According to BEEF-vdW on rescaled rev-vdW-DF2 geometries, atomic F on the Co/Si-terminated CoSi(100) surface (1.3 F atoms/nm², most stable site) (remark: the same calculation in rev-vdW-DF2 missed its lab check on pure metals; the clean slab may be magnetic) has an adsorption energy (F taken from gaseous HF minus ½ H2, negative if exothermic) of -1.17 eV.
According to RPBE on r²SCAN geometries, palladium interstitial migration in Ti₂AlC (titanium aluminum carbide) (space group P6₃/mmc) (remark: not checked against measurements) has a migration barrier (within the (001) plane) of 0.44 eV, a upper bound on the migration barrier (in all three dimensions) of 7.29 eV and a solution energy at the highest saddle (against bulk Pd) of 0.28 eV.
According to r²SCAN, C trapped at a vacancy of Ti in Ti2AlN (space group P63/mmc) (C next to 3 Al and 3 Ti) (remark: rough, from a coarse k-mesh) has a relaxation volume of 2.7 Å³.
According to rev-vdW-DF2, the band of the symmetric W-C stretch of C bonded to Mo, O and three W (mixed with the skeletal bend at C bonded to Mo, O and three W; the lower in wavenumber of 2 such; one mode per cell) at the reacting site after the step Mo(CO)6 → Mo(CO)5* + CO* on W(110) (clean) (1.1 nm² cell) (remark: not checked against measurements; the product may have lower forms) has an infrared intensity (per cell, field normal to the surface) of 9.2 km/mol.
At the r²SCAN on HSE06 geometries level, Tc on Zn's site in wurtzite ZnO (space group P63mc) (charge +3, spin 1, about C3v symmetry, nucleus: Zn with 4 O at 1.95 to 2.09 Å, 3.45 Å from the atom with the most spin, mean of 3 alike) (remark: the isotropic part lacks core polarization) shows an isotropic ⁶⁷Zn hyperfine coupling a of 4.21 MHz and an axial ⁶⁷Zn hyperfine coupling b (A∥ = a + 2b) of 0.46 MHz.
According to PBEsol ΔSCF on r²SCAN+rVV10 geometries, a C atom (in C4H13N2OZr; bonded to 3 H and N; one of 4 alike) of the adsorbed product of the step O-Zr(NMe2)3* + H2O → O-Zr(NMe2)2(OH)* + HNMe2 (earlier: Zr(NMe2)4 binds at O-H and loses NMe2 as HNMe2) on hydroxyl-covered monoclinic HfO₂(1̄11) with OH densities of 2.3 nm⁻² (terminal) and 2.3 nm⁻² (bridging) (coverage 0.76 per nm²) (remark: not checked against measurements; the product may have lower forms) has a core-level C 1s binding-energy shift (relative to C bonded to 3 H and N in gaseous Zr(NMe2)4, a mean over 8 such atoms) of -0.64 eV.
At the PBEsol on rescaled r²SCAN geometries level, P trapped at a vacancy of W in WSi2 (space group I4/mmm) (P next to 7 Si and 1 W, including the vacancy's formation, P taken from P2 gas, removed W referred to the pure element) (remark: not checked against measurements; vacancy energies converge slowly with the cell's size in this crystal) shows a solution energy (without zero-point energy) of 3.67 eV and a solution energy (with zero-point energy from r2SCAN) of 3.70 eV.
At the HSE06 level, lanthanum incorporated on the zirconium sublattice neighboring the oxygen vacancy (LaZr–VO) in ordered Hf₀.₅Zr₀.₅O₂ (space group Pc) (polar orthorhombic phase, Hf and Zr in alternate (001) planes, charge 0, spin 1/2, on the O site with 1 Hf and 2 Zr at a mean 2.11 Å, about C1 symmetry, nucleus: Hf with 6 O at 2.04 to 2.20 Å, with the most spin) (remark: the isotropic part lacks core polarization) shows a principal ¹⁷⁷Hf hyperfine value (smallest in size) of 136 MHz, a principal ¹⁷⁷Hf hyperfine value (middle in size) of 138 MHz and a principal ¹⁷⁷Hf hyperfine value (largest in size) of 172 MHz.
At the r²SCAN on HSE06 geometries level, copper incorporated on the silicon sublattice (CuSi) in zinc-blende silicon carbide (3C polytype, charge -1, spin 1, about C3v symmetry, nucleus: Si with 4 C at 1.82 to 1.90 Å, 3.03 Å from the atom with the most spin, mean of 3 alike) shows a net spin on the atom (in its Voronoi cell) of 0.008 electrons.
At the rev-vdW-DF2 level, the reaction Rh(Me-amd)(CO)2* + O* → Rh(CO)2* + CH3NC(CH3)(O)NCH3* on Rh(111) precovered with 10.2 O per nm² (1.57 nm² cell, Me-amd: N,N'-dimethylacetamidinate) (remark: this method missed its lab check on clean surfaces' barriers; the barrier may be too high, as the path starts above the reactants' lowest state; DFT didn't follow the whole path) shows an activation barrier from the separately adsorbed reactants of 4.61 eV.
According to BEEF-vdW on rev-vdW-DF2 geometries, an ordered monolayer of the amine C12H27N (R-NH2 → RNH2*, R = dodecyl) on unmodified nickel (111) (remark: not checked against measurements; a small difference, which magnifies errors) has a reaction energy per added molecule (on going from 3.85 to 4.81 per nm², negative if favourable) of -2.4 eV and a reaction energy per added molecule (on going from 4.81 to 5.50 per nm², negative if favourable) of 0.4 eV.
At the HSE06 level, the beryllium–vacancy pair (BeC–VC) in diamond (carbon) (charge +1, spin 1/2, about Cs symmetry, nucleus: C with 4 C at 1.52 to 1.56 Å, 3.99 Å from the atom with the most spin, mean of 4 alike) (remark: may not be the lowest state of this charge) shows a principal ¹³C hyperfine value (smallest in size) of 10.3 MHz, a principal ¹³C hyperfine value (middle in size) of 11.3 MHz, a principal ¹³C hyperfine value (largest in size) of 16.3 MHz and a core-polarization part of the isotropic ¹³C hyperfine coupling of -1.43 MHz.
According to harmonic transition-state theory on r²SCAN+rVV10//rev-vdW-DF2, the reaction Ni(EtCp)2* → Ni(EtCp)* + (EtCp)* on Al/Ni-terminated NiAl(110) precovered with 11.0 H per nm² (1.64 nm² cell) (remark: the same calculation in rev-vdW-DF2 missed its lab check on clean surfaces' barriers; may be too fast, as any rise to the separated fragments isn't counted) has a log10 of the forward rate constant in s⁻¹ (200 °C) of 3.0, a log10 of the forward rate constant in s⁻¹ (300 °C) of 4.5 and a log10 of the forward rate constant in s⁻¹ (400 °C) of 5.5.
According to r²SCAN, (Ca, Hf)-codoped w-Al₀.₆₇Sc₀.₃₃N with Ca on 4.17% and Hf on 4.17% of cation sites (stress-free, one quasi-random Al28Sc16Hf2Ca2N48 cell) (remark: the same calculation in r2SCAN+rVV10 missed its lab check) has an optical permittivity perpendicular to c of 5.11 and an optical permittivity along c of 5.36.
At the r²SCAN+rVV10 level, the reaction OH* + aniline → NHPh* + H2O (surface group's replacement) on InGaZnO₄ (amorphous, OH coverage 6.9 nm⁻²) (1.16 nm² cell) (remark: one patch of a glass that a learned potential made; other bonds change too) shows a length of the new Ga-N bond in the product of 1.87 Å.
According to r²SCAN+rVV10//rev-vdW-DF2, the reaction AlCl* → Al* + Cl* on Al/Cu-terminated θ-CuAl2(101) (remark: the same calculation in rev-vdW-DF2 missed its lab check) has an activation barrier from the adsorbed reactant of 0.49 eV and an energy of the transition state relative to the gas-phase reactant of -1.91 eV.